DFT results

ordered GaP0.25As0.25Sb0.5 [P1], ε = +2.25% along [100], all other strain components zero; PET-OMat-S (machine-learned potential); strain-induced change in total energy: 4.117 meV per atom; stress along the uniaxial loading direction (positive for tension): 2.216 GPa
Al5P2As3 [I-4m2], -2% uniaxial strain along [100]; MACE-MPA-0 (machine-learned potential); strain-induced change in total energy: 3.005 meV per atom; stress along the uniaxial loading direction (positive for tension): -2.154 GPa
Ag3Bi2SbSe6 [P-3m1], shear strain of +3.6% between the [1-100] and [0001] directions; PET-MAD-S 1.6 (machine-learned potential); strain-induced change in total energy: 1.678 meV per atom; shear stress component: 0.621 GPa
MoTe2, sheet, +1.5% biaxial strain in its plane; PET-MAD-S 1.6 (machine-learned potential); strain-induced change in total energy: 5.039 meV per atom; mean in-plane stress (σxx + σyy)/2 (negative in compression): 1.410 N/m
CsRbBi2F8 [P2/m], +0.5% biaxial strain in the (010) plane; CHGNet 0.3.0 (machine-learned potential); strain-induced change in total energy: 0.196 meV per atom; mean in-plane stress σ∥ (positive = tensile): 0.332 GPa
tetragonal barium titanium oxide, [110] axis strained uniaxially by -2.4%; SevenNet-l3i5 (machine-learned potential); strain-induced change in total energy: 5.443 meV per atom; stress along the uniaxial loading direction (positive for tension): -5.303 GPa
ordered Zn0.25Cd0.75O [P-43m], [001] axis strained uniaxially by +0.75%; PBE; strain-induced change in total energy: 0.077 meV per atom; stress along the uniaxial loading direction (positive for tension): 0.214 GPa
HfSTe, two-dimensional crystal, biaxial in-plane strain ε = +2.4%; MACE-MPA-0 (machine-learned potential); strain-induced change in total energy: 9.081 meV per atom; mean in-plane stress (σxx + σyy)/2 (negative in compression): 1.382 N/m